V4CuTe8 (space group F-43m), (001) facet, slab thickness = 5.4 Å by GGA-PBEsol → workfunction 4.79 eV
Nb3WAl2C2 (space group P3m1), neutral interstitial N atom (N_i), supercell size: 32 atoms by r²SCAN → maximum change in position of a host atom 0.113 Å
half-Heusler MgPdSb (space group F-43m) by r2SCAN+SOC → density of electronic states g(E) within roughly 0.4 eV on either side of the Fermi level 0.382 states/eV per atom
ScAsO3 (space group R3m) by GGA-PBEsol → volume 14.3 Å³/atom
Al3Ga3NP3As2 (space group Pm) by GFN1-xTB (tight binding) → vL (polycrystal) 5.561 km/s, aggregate shear-wave velocity VS 3.056 km/s, Debye temperature (elastic) 371.1 K
La2Ni2Ga (space group Cmmm) by r2SCAN+SOC → volume 21.5 Å³/atom
HfZrB4 (space group P6/mmm), (11-20) facet, slab thickness = 7.9 Å by optB88-vdW (remark: doubtful: it includes the strain energy of another functional's geometry) → surface energy σ 3.71 J/m2
HfSn2S2Se4, N substituting for S in a sheet, 1 in 6 by r²SCAN → length of lattice vector a 3.669 Å, lattice parameter b 19.81 Å, vertical distance between the top and bottom atoms 3.298 Å, average nearest-neighbor distance at the 3-coordinate dopant site 2.103 Å, change in the in-plane area per atom -1.744 %
In3SeF7, substitutional Br impurity at the F site (Br_F) (site 1 of 3) in a sheet, 1/21 substitution by r²SCAN (remark: doubtful) → electron affinity χ 4.14 eV
In4Al3P3As4 (space group Cm), substitutional Sn impurity at the In site (Sn_In) (site 3 of 4), 1/12 substitution by HSE → computed maximum bandgap in the neighbourhood of the Fermi energy 0.737 eV, computed energy gap between occupied and unoccupied states 0.000 eV
K2LiAlH6 (space group Fm-3m) by r²SCAN → computed bandgap energy 3.09 eV
Ga3Al2Sb5 (space group C2) by B1WC → computed maximum bandgap in the neighbourhood of the Fermi energy 1.633 eV, computed energy gap between occupied and unoccupied states 1.633 eV [experiment: Al0.4Ga0.6Sb (alloy, F-43m): band gap 1.16 eV (300 K, cast ingot, p-type 8.6e17 to 2.8e18 cm-3, optical)]
Hf2STe3 (space group Pm), substitutional P impurity at the Te site (P_Te) (site 2 of 3), 1/12 substitution by r2SCAN+D3(BJ) → density of electronic states g(E) within roughly 0.4 eV on either side of the Fermi level 0.198 states/eV per atom
CaNiGe (space group P4/nmm), (100) facet, slab thickness = 12.4 Å by HSE → computed bandgap energy 0.00 eV
CoPt7 (space group Fm-3m) by HSE → density of electronic states g(E) within roughly 0.4 eV on either side of the Fermi level 0.577 states/eV per atom, spin polarization P close to the Fermi level -26.24 %, largest local magnetic moment (spin contribution) 2.526 μ_B
MnFe2Ni3 (space group P4/nmm), (100) surface, 7.0 Å film by r²SCAN → computed bandgap energy 0.00 eV